Simulation summary

HSE06 hybrid DFT predicts that orthorhombic indium hafnium oxide In2HfO5 [Cmcm, no. 63] has a calculated electronic band gap of 4.0 eV.
r2SCANh gives trigonal thallium lead gallium hydride TlPbGaH6 [P3m1, no. 156] a calculated electronic band gap of 2.1 eV.